Computed values

Q: What does DFT-LDA give for BaCoF<sub>4</sub> (space group #36) (ε<sub>biax</sub> = +0.5% in the (001) plane)?
A: The net spin moment is 0.50 μB per atom.

Q: What does LDA (VWN) give for FeS (space group Fm-3m) (remark: not the ground state)?
A: The net spin moment is 1.25 μB per atom.

Task: estimate the PBE+U result for Mn<sub>5</sub>CdO<sub>8</sub> (space group #22).
Answer: net spin moment 0.36 μB per atom

Task: estimate the DFT (PBEsol) result for Mn<sub>2</sub>SeTe (space group #187) (ε<sub>biax</sub> = -1.2% in the (0001) plane).
Answer: net spin moment 0.00 μB per atom